Simulation summary

PBEsol gives YMg₂ Laves phase an electron-phonon-coupling-weighted log-average phonon energy of 12.0 meV, a London penetration depth λL in the clean limit of 75 nm, a ξ0 (clean limit) of 460 nm and a λ × mean-squared phonon energy of 109 meV².
PBEsol gives ScIrGe in Pnma a line resistivity at 8 nm linewidth and 300 K (square cross-section) of 100.2 μΩ-cm.
r²SCAN+rVV10 gives RbSnBr3 in R3c (remark: without LO-TO splitting) a highest Γ-point phonon frequency of 177 cm^-1.
rev-vdW-DF2 predicts that PbSc₂Br₈ in P2 has a mean atomic volume of 31.9 A^3/atom.